| Compound | System | Functional | Remark | Thermochemical reaction threshold ΔE(0 K) [eV] |
|---|---|---|---|---|
| gas-phase dissociative electron attachment e⁻ + SbMe2(NHtBu) → SbMe2 + NHtBu⁻ | - | PBE0-D3(BJ)//ωB97X-D3(BJ) | not checked against measurements | 1.84 |
| the gas-phase dissociative electron attachment e⁻ + Mg(OH)(Me-amd) → Mg(Me-amd) + OH⁻ | Me-amd: N,N'-dimethylacetamidinato | r2SCAN-D4//ωB97X-D3(BJ) | not checked against measurements | 3.10 |
| gas-phase ion-pair formation e⁻ + SiCl3(hfac) → SiCl3⁺ + hfac⁻ + e⁻ | hfac: hexafluoroacetylacetonato | PBE0-D3(BJ)//ωB97X-D3(BJ) | not checked against measurements | 7.95 |
| gas-phase dissociative electron attachment e⁻ + AsCl2(OiPr) → AsCl2 + OiPr⁻ | - | PBE0-D3(BJ)//ωB97X-D3(BJ) | not checked against measurements | 1.47 |
| gas-phase dissociative ionization e⁻ + Hf(OMe)4(thf) → Hf(OMe)4 + THF⁺ + 2 e⁻ | thf: tetrahydrofuran | r2SCAN-D4//ωB97X-D3(BJ) | not checked against measurements | 9.47 |
| the gas-phase ion-pair formation e⁻ + Y(NEtMe)2(OH) → Y(NEtMe)2⁺ (rearranged) + OH⁻ + e⁻ | - | PBE0-D3(BJ)//ωB97X-D3(BJ) | not checked against measurements | 8.47 |
| gas-phase ion-pair formation e⁻ + CrO2H(NMe2) → CrO2(NMe2)⁺ + H⁻ + e⁻ | - | B2GP-PLYP-D3(BJ)//ωB97X-D3(BJ) | not checked against measurements; the double hybrid and the other functionals disagree | 13.81 |
| gas-phase ion-pair formation e⁻ + WCl5(NEt2) → WCl4(NEt2)⁺ + Cl⁻ + e⁻ | - | ωB97M-V//ωB97X-D3(BJ) | not checked against measurements | 6.17 |
| gas-phase dissociative ionization e⁻ + tmeda → (CH3)2NCH2CH2 + NMe2⁺ (rearranged) + 2 e⁻ | parent molecule: tetramethylethylenediamine | ωB97M-V//ωB97X-D3(BJ) | - | 9.03 |
| PdH(hfac) + e⁻ → PdH + hfac⁻ (gas-phase DEA) | hfac: hexafluoroacetylacetonato | r2SCAN-D4//ωB97X-D3(BJ) | not checked against measurements | -0.97 |
| gas-phase dissociative ionization e⁻ + TeMe(NEt2) → TeMe⁺ + NEt2 + 2 e⁻ | - | PBE0-D3(BJ)//ωB97X-D3(BJ) | not checked against measurements | 9.92 |
| the gas-phase dissociative ionization e⁻ + BMe2(dmae) → BMe2 + dmae⁺ (rearranged) + 2 e⁻ | dmae: 2-dimethylaminoethoxo | PBE0-D3(BJ)//ωB97X-D3(BJ) | not checked against measurements | 10.49 |
| dissociative electron attachment to gas-phase Cr(CO)5(PH3) producing Cr(CO)5⁻ and PH3 | - | PBE0-D3(BJ)//ωB97X-D3(BJ) | not checked against measurements; the double hybrid and the other functionals disagree | -0.63 |
| the gas-phase dissociative electron attachment e⁻ + InCl2(hmds) → InCl(hmds)⁻ + Cl | hmds: bis(trimethylsilyl)amido | B2GP-PLYP-D3(BJ)//ωB97X-D3(BJ) | not checked against measurements | 0.85 |
| gas-phase dissociative electron attachment e⁻ + Pt(CO)2(NCMe) → Pt(CO)2⁻ + MeCN | NCMe: acetonitrile | CCSD(T)//ωB97X-D3(BJ) | not checked against measurements | -0.52 |
| gas-phase dissociative ionization e⁻ + LaH(OiPr)2 → La(OiPr)2⁺ + H + 2 e⁻ | - | ωB97M-V//ωB97X-D3(BJ) | not checked against measurements | 7.52 |
| the gas-phase ion-pair formation e⁻ + SnH3(NHtBu) → SnH2(NHtBu)⁺ + H⁻ + e⁻ | - | CCSD(T)//ωB97X-D3(BJ) | not checked against measurements | 8.87 |
| the gas-phase dissociative electron attachment e⁻ + ScCl2(NEt2) → ScCl(NEt2) + Cl⁻ | - | B2GP-PLYP-D3(BJ)//ωB97X-D3(BJ) | not checked against measurements | 1.91 |
| gas-phase dissociative ionization e⁻ + Zn(Me-amd) → Zn⁺ + Me-amd + 2 e⁻ | Me-amd: N,N'-dimethylacetamidinato | CCSD(T)//ωB97X-D3(BJ) | not checked against measurements | 10.78 |
| gas-phase dissociative ionization e⁻ + AcOnBu → CH3CH2CH2CH2OCO + CH3⁺ + 2 e⁻ | parent molecule: butyl acetate | CCSD(T)//ωB97X-D3(BJ) | - | 13.80 |
| gas-phase dissociative electron attachment e⁻ + CrCp(OH) → CrCp + OH⁻ | - | ωB97M-V//ωB97X-D3(BJ) | not checked against measurements | 2.73 |
| gas-phase dissociative ionization e⁻ + PMe2(tBu) → PMe(tBu) + CH3⁺ + 2 e⁻ | - | B2GP-PLYP-D3(BJ)//ωB97X-D3(BJ) | not checked against measurements | 12.80 |
| gas-phase ion-pair formation e⁻ + PMe2(OSiMe3) → PMe(OSiMe3)⁺ + CH3⁻ + e⁻ | - | CCSD(T)//ωB97X-D3(BJ) | not checked against measurements | 9.85 |
| the gas-phase ion-pair formation e⁻ + MgCp2(NH3) → MgCp2⁻ + NH3⁺ + e⁻ | - | B2GP-PLYP-D3(BJ)//ωB97X-D3(BJ) | not checked against measurements | 10.73 |
| gas-phase dissociative ionization e⁻ + SiMe2(NHtBu) → SiMe(NHtBu)⁺ + CH3 + 2 e⁻ | - | CCSD(T)//ωB97X-D3(BJ) | not checked against measurements | 9.52 |
| gas-phase dissociative ionization e⁻ + TeMePh → TeMe⁺ + Ph + 2 e⁻ | - | r2SCAN-D4//ωB97X-D3(BJ) | not checked against measurements | 10.80 |
| gas-phase ion-pair formation e⁻ + W(O)Et4 → W(O)Et3⁺ + C2H5⁻ + e⁻ | - | r2SCAN-D4//ωB97X-D3(BJ) | not checked against measurements | 8.14 |
| gas-phase dissociative electron attachment e⁻ + SeMe(NiPr2) → SeMe⁻ + NiPr2 | - | r2SCAN-D4//ωB97X-D3(BJ) | not checked against measurements | 0.08 |
| gas-phase dissociative ionization e⁻ + CrO2(OH)(OiPr) → CrO2(OiPr) + OH⁺ + 2 e⁻ | - | B2GP-PLYP-D3(BJ)//ωB97X-D3(BJ) | not checked against measurements; the double hybrid and the other functionals disagree; spin-contaminated | 19.08 |
| the gas-phase dissociative ionization e⁻ + MgCl(NEtMe) → MgCl + NEtMe⁺ (rearranged) + 2 e⁻ | - | B2GP-PLYP-D3(BJ)//ωB97X-D3(BJ) | not checked against measurements | 8.08 |
| gas-phase electron-impact dissociative ionization e + FeCl2(CO)2 → FeCl2(CO)⁺ + CO + 2e | - | CCSD(T)//ωB97X-D3(BJ) | not checked against measurements | 9.95 |
| gas-phase channel e⁻ + BCl3·C4H8O → BCl3 + C4H8O•⁺ + 2 e⁻ | thf: tetrahydrofuran | CCSD(T)//ωB97X-D3(BJ) | not checked against measurements | 10.21 |